Simulation summary

r2SCAN+rVV10 predicts that AcSBr (space group P21/c) has an Ac–S nearest-neighbor distance of 2.93 Å and an Ac–Br nearest-neighbor distance of 3.16 Å. r2SCAN+rVV10 predicts that RuTe8Cl2 (space group C2/c) has a Ru–Te nearest-neighbor distance of 2.64 Å, a minimum Te–Te interatomic distance of 2.76 Å and a Te–Cl nearest-neighbor distance of 3.08 Å. r²SCAN gives Pt6InSn (space group P4/mmm) a Pt–In nearest-neighbor distance of 2.84 Å, a minimum Pt–Pt interatomic distance of 2.84 Å and a Pt–Sn nearest-neighbor distance of 2.84 Å. r²SCAN predicts that the silver palladium fluoride Ag2PdF6 (space group P-31m) has a Pd–F nearest-neighbor distance of 1.95 Å and an Ag–F nearest-neighbor distance of 2.36 Å.